Computed values

a CuInP2S6-type monolayer of CuGaP2Se6 in its polar form (dipole aligned upward, vertical external field D/ε0, field positive when up, atoms frozen) was studied in r²SCAN+rVV10 (remark: not checked against measurements), where its out-of-plane electronic polarisability per unit area over ε_0 (gradient of the potential step against field) equals 5.43 Å.